According to mBEEF, a (11-20)-oriented rhombohedral Ba2NiP surface in R3m (slab thickness = 8.2 Å) (remark: doubtful: it includes the strain energy of another functional's geometry) has a surface energy of 0.39 J/m².
At the r²SCAN level, Fe4Co3Ni in R-3m shows a density of states within about 0.4 eV of the Fermi level of 0.719 states/eV per atom, a spin polarisation near the Fermi level of -63.91 % and a largest spin moment on one atom of 3.112 μB.